{"formula": "amorphous indium gallium zinc oxide with an atomic ratio of In:Ga:Zn = 3:1:1", "case": "Zn atom (bonded to 3 O; to 4 O without the defect; 3.51 Å from the defect) at an O vacancy holding two H (charge +2; as one H on metal and a hydroxyl; the missing O was bonded to 1 In and 3 Zn; nearest metals In at 2.0 Å, Zn at 2.1 Å, Zn at 2.3 Å, Zn at 2.8 Å and Zn at 3.1 Å)", "xc": "HSE06 on r2SCAN geometries", "remark": "such values missed their lab check; a learned potential made the glass", "⁶⁷Zn quadrupole coupling constant (C_Q) [MHz]": 54.4}
{"formula": "F on O's site in a stack of amorphous HfO2 between Ti3AlC(001) electrodes", "case": "1.8 Å from the electrode's outer plane at interface 1, at a site bonded to 1 Al + 2 Hf, 7.2×10¹³ per cm²", "xc": "hybrid DFT (HSE06)", "remark": "one site in one model; run without spin", "Bader electrons gained by the electrode from the defect": 0.28, "net Bader charge of the F atom [e]": -0.95}
{"formula": "fluorinated monoclinic ZrO2(-111), with 18.0 F per nm²", "case": "reaction Zr* + 4 F* + 4 HCOOH(g) → Zr vacancy + Zr(HCOO)4(g) + 4 HF(g) at a top Zr atom (originally bonded to already come out onto the surface, 6.4 Å from its site, and has 6 F), in a rebuilt form of the surface, 1.33 nm² cell", "xc": "RPBE//r2SCAN+rVV10", "remark": "r2SCAN+rVV10 missed its lab check on which materials etch; the surface has many rebuilt forms, and lower ones may exist; the surface is metastable, as it has a lower form", "overall reaction energy per removed atom [eV]": 2.75}
{"formula": "first intermediate in the aqueous cleavage of the Ge-O bond of GeCl(OH)2-OGeH3 (a cluster model of GeO2) by F⁻", "case": "3 further explicit waters, etchant at 1 mol/L, associative path; at this point: adduct", "xc": "B3LYP-D4/C-PCM", "r(Ge–O_leaving) [angstrom]": 1.781, "Ge–F bond distance (new bond) [angstrom]": 1.843, "new bond–leaving group bond angle [°]": 92}
{"formula": "gaseous BCl2(NMe3)", "case": "name: dichloro(trimethylamine)boron", "xc": "r2SCAN-D4//ωB97X-D3(BJ)", "remark": "not checked against measurements", "VIE [eV]": 6.47, "adiabatic IE [eV]": 5.31, "EA_ad (anion is a loosely bound fragment complex) [eV]": -0.10, "vertical detachment energy of the anion (weakly bound fragments) [eV]": 2.03}
{"formula": "amorphous In-Ga-Zn oxide (In:Ga:Zn = 2:1:3)", "case": "O atom (bonded to 1 In and 3 Zn at 1.95 to 2.19 Å), defect-free, quenched sample 2", "xc": "r2SCAN with semicore states", "remark": "such values missed their lab check; a learned potential made the glass", "¹⁷O quadrupole coupling C_Q (eQV_zz/h) [MHz]": -1.18}
{"formula": "Bi dopant on the Pb sublattice at the (100)-plane 180° domain wall in tetragonal PbTiO3", "case": "under SrTiO3 epitaxial constraint on a and b, charge state +1, defect at (0, 0, 0) in paraelectric-cell coordinates, wall area per defect 65 Å²", "xc": "HSE06 on r2SCAN+rVV10 geometries", "remark": "not checked against measurements; uncorrected for its images' field, which can attract the wall", "defect–wall interaction energy, with attraction counted as positive [eV]": 0.020, "absolute difference in defect energy between the two domains [eV]": 0.003}
{"formula": "amorphous indium gallium zinc oxide with an atomic ratio of In:Ga:Zn = 1:1:2", "case": "O atom (bonded to 2 In and 2 Zn at 2.03 to 2.20 Å), defect-free, melt-quenched sample 4", "xc": "LAK on r2SCAN geometries", "remark": "such values missed their lab check; a learned potential made the glass; the sign means little, as η is near 1", "¹⁷O quadrupole coupling C_Q (eQV_zz/h) [MHz]": 1.57}
{"formula": "Ru substituting for S in free-standing monolayer 2H-WS2", "xc": "rev-vdW-DF2", "remark": "a lower bound, as the guest's own compounds aren't counted; not checked against measurements", "formation enthalpy of the neutral defect, ΔHf(q = 0), W-rich, Ru chemical potential set by hcp Ru [eV]": 3.88, "formation enthalpy of the neutral defect, ΔHf(q = 0), S-rich, Ru chemical potential set by hcp Ru [eV]": 5.12}
{"formula": "gas-phase DEA reaction WCl3(OH) + e⁻ → WCl2(OH) + Cl⁻", "xc": "CCSD(T)//ωB97X-D3(BJ)", "remark": "not checked against measurements", "thermochemical threshold Eth(0 K) [eV]": 0.15}
{"formula": "gaseous IrMe(CO)4", "case": "name: tetracarbonyl(methyl)iridium", "xc": "binary-encounter-Bethe (BEB) theory on Hartree-Fock orbitals with an ωB97M-V threshold", "remark": "not checked against measurements; Hartree-Fock's electronic state may differ from DFT's", "total electron ionization cross section at 10 eV [Å²]": 0.325, "total electron ionization cross section at 12 eV [Å²]": 0.941, "total electron ionization cross section at 15 eV [Å²]": 2.26, "total electron ionization cross section at 20 eV [Å²]": 5.04, "total electron ionization cross section at 30 eV [Å²]": 10.8, "total electron ionization cross section at 50 eV [Å²]": 16.2}
{"formula": "GaP", "case": "V_Ga, charge -2, spin 1/2, about C3v symmetry, nucleus: Ga with 4 P at 2.33 to 2.40 Å, 5.8 Å from the atom with the most spin, mean of 3 alike", "xc": "hybrid DFT (HSE06)", "spin-up minus spin-down electron count in the atom's Voronoi cell [electrons]": 0.010, "site-projected net spin of s character (PAW sphere) [electrons]": 0.002, "Np↑ − Np↓ in the atom's PAW sphere [electrons]": 0.008, "d-orbital spin population in the atom's PAW sphere [electrons]": 0.002}
{"formula": "Al2O3 on GaN(0001)", "case": "O atom (bonded to 3 Al at 1.77 to 1.91 Å; 2.4 Å from the defect's centre; 2.8 Å into the amorphous Al2O3 from the interface at the Ga face (0001) of GaN) at an O vacancy (charge 0; 0.8 Å into the amorphous Al2O3 from the interface at the Ga face (0001) of GaN) in a stack", "xc": "r2SCAN ΔSCF on HSE06 geometries", "remark": "atoms' shifts narrowly missed their lab check; one small model of the interface; the glass has partly ordered", "O 1s chemical shift relative to the same atom in the absence of the defect [eV]": 0.11}
{"formula": "AlN (wurtzite), Mg content 8.33% and Si content 8.33% of cation sites", "case": "(0001) film, +1% biaxial strain, one Al40Mg4Si4N48 SQS, single-domain", "xc": "DFT-PBEsol", "remark": "not checked against measurements", "stiffness matrix element C11 [GPa]": 345, "stiffness matrix element C12 [GPa]": 119, "stiffness matrix element C13 [GPa]": 104, "stiffness matrix element C33 [GPa]": 306, "stiffness matrix element C44 [GPa]": 110}
{"formula": "dipolar dissociation (DD) channel e⁻ + SiCl(SH) → [SH]⁻ + [SiCl]⁺ + e⁻ (gas phase)", "xc": "PBE0-D3(BJ)//ωB97X-D3(BJ)", "remark": "not checked against measurements", "thermochemical threshold Eth(0 K) [eV]": 8.88}
{"formula": "amorphous indium gallium zinc oxide with an atomic ratio of In:Ga:Zn = 3:1:2", "case": "O atom (neighbours In at 2.11 Å (which has 6 O), In at 2.17 Å (6 O), In at 2.19 Å (5 O), Zn at 2.23 Å (5 O)), undefected host, quenched structure no. 3, broadening width 1 eV, energies corrected to reproduce the experimental peak in ZnO", "xc": "LAK with a full core hole on r2SCAN geometries", "remark": "not checked against measurements; a learned potential made the glass", "σ_peak (O K-edge absorption, 1st of 4 peaks) [Mb]": 0.82, "O K-edge XANES peak height (absolute cross section, 2nd of 4 peaks) [Mb]": 0.72, "σ_peak (O K-edge XAS, peak 3 of 4) [Mb]": 0.76, "maximum cross-section of the 4th of 4 peaks in the O K-edge absorption spectrum [Mb]": 0.79}
{"formula": "dissociative attachment process e + VO(NH2)3 → O + V(NH2)3⁻ in the gas phase", "xc": "PBE0-D3(BJ)//ωB97X-D3(BJ)", "remark": "not checked against measurements", "thermochemical threshold Eth(0 K) [eV]": 5.55}
{"formula": "gaseous Sn(OH)", "case": "name: hydroxotin", "xc": "CCSD(T)//ωB97X-D3(BJ)", "remark": "not checked against measurements", "VIE [eV]": 6.88, "adiabatic IE [eV]": 6.71, "EA (vertical) [eV]": 0.77, "EA_adiab [eV]": 0.87, "VDE (anion) [eV]": 0.93}
{"formula": "fluorinated (-111)-oriented slab of monoclinic ZrO2 with 18.0 × 10¹⁴ fluorine atoms per cm²", "case": "reaction Zr* + F* + SiH4(g) → ZrH* + SiH3F(g) at a top Zr atom (originally bonded to already come out onto the surface, 6.4 Å from its site, and has 6 F), rebuilt surface, 1.33 nm² simulation cell", "xc": "ωB97M-V//r2SCAN+rVV10", "remark": "not checked against measurements; includes a rearrangement of the surface; the surface has many rebuilt forms, and lower ones may exist; the surface is metastable, as it has a lower form", "reaction energy of the ligand's uptake [eV]": 0.93}
{"formula": "amorphous InGaZnO4 of low density (5.53 g/cm³)", "case": "O atom (neighbours Zn at 2.00 Å (which has 4 O), Zn at 2.06 Å (5 O), Zn at 2.12 Å (4 O), In at 2.17 Å (6 O); 3.56 Å from the defect) at an O vacancy holding one H (charge 0; as H on metal; the missing O was bonded to 1 In, 1 Ga and 2 Zn; nearest metals Ga at 1.9 Å, Zn at 2.0 Å, In at 2.2 Å, Zn at 2.7 Å and Ga at 3.5 Å)", "xc": "DFT (r2SCAN)", "remark": "not checked against measurements; a learned potential made the glass; it may ionize in a larger cell; this form is never the stable one in HSE06", "¹⁷O isotropic hyperfine coupling constant [MHz]": -96.0, "smallest-magnitude principal component of the oxygen-17 hyperfine interaction [MHz]": -86.0, "principal value of A(¹⁷O) with the second-largest magnitude [MHz]": -87.0, "largest-magnitude principal component of the oxygen-17 hyperfine interaction [MHz]": -115}
{"formula": "gas-phase dissociative electron attachment e⁻ + RhH(chd) → Rh(chd) + H⁻", "case": "chd: 1,3-cyclohexadiene", "xc": "PBE0-D3(BJ)//ωB97X-D3(BJ)", "remark": "not checked against measurements", "thermochemical threshold Eth(0 K) [eV]": 2.32}
{"formula": "intermediate in the gas-phase formation of RhH(CO)2 and Al(CH3)2Cl from RhCl(CO)2 and AlH(CH3)2 via ligand exchange", "case": "spin singlet, original and newly formed bonds coexisting", "xc": "PBE0-D3(BJ)//ωB97X-D3(BJ)", "remark": "not checked against measurements", "relative enthalpy at 298 K (vs. separated reactants) [kJ mol⁻¹]": -245.7}
{"formula": "AlHCl2 adsorbate on Cu(111)", "xc": "RPBE//rev-vdW-DF2", "remark": "the same calculation in rev-vdW-DF2 missed its lab check", "adsorption energy, with more negative values meaning stronger binding [eV]": -0.62, "formation energy relative to Al(s), HCl(g) and H2(g) [eV]": -2.25}
{"formula": "an isolated pair of neutral Co and Sr atoms", "case": "lowest electronic state found", "xc": "scalar-relativistic r2SCAN", "HOMO level at 2 Å separation [eV]": -3.23, "HOMO level at 2.2 Å separation [eV]": -2.87}